Crystal & Method & Remark & log10 of the solute diffusion coefficient in cm²/s \\
\hline
Sb in Ir at 700 °C and +0.5 GPa & PBEsol barriers and modes in the five-frequency model & positive pressure is hydrostatic tension & -23.53 \\
Bi in Ag at 350 °C and +0.4 GPa & PBEsol barriers and modes in the five-frequency model & positive pressure is hydrostatic tension & -14.01 \\
solute Hf in host Rh (T = 750 °C, −0.8 GPa applied) & PBEsol barriers and modes in the five-frequency model & positive pressure is hydrostatic tension & -20.83 \\
Sb solute in Ag at T = 240 °C & PBEsol barriers and modes in the five-frequency model & - & -17.33 \\
solute Al in host Cu (T = 600 °C, −0.9 GPa applied) & PBEsol barriers and modes in the five-frequency model & positive pressure is hydrostatic tension & -13.91 \\
Pb solute in Al at T = 110 °C & PBEsol barriers and modes in the five-frequency model & - & -14.95 \\
solute Sb in host Cu (T = 360 °C, −1.5 GPa applied) & PBEsol barriers and modes in the five-frequency model & positive pressure is hydrostatic tension & -16.30 \\
Sb in Rh at 350 °C and −1.5 GPa & PBEsol barriers and modes in the five-frequency model & positive pressure is hydrostatic tension & -31.94 \\
solute Tl in host Cu (T = 230 °C, −1.5 GPa applied) & PBEsol barriers and modes in the five-frequency model & positive pressure is hydrostatic tension & -20.58 \\
Zr in Al at 520 °C and +0.5 GPa & PBEsol barriers and modes in the five-frequency model & positive pressure is hydrostatic tension & -13.52 \\
Cu solute in Rh at T = 770 °C & PBEsol barriers and modes in the five-frequency model & - & -20.46 \\
solute Pb in host Cu (T = 300 °C, +1.5 GPa applied) & PBEsol barriers and modes in the five-frequency model & positive pressure is hydrostatic tension & -15.92 \\
solute Ga in host Ag (T = 415 °C, −1.5 GPa applied) & PBEsol barriers and modes in the five-frequency model & positive pressure is hydrostatic tension & -14.49 \\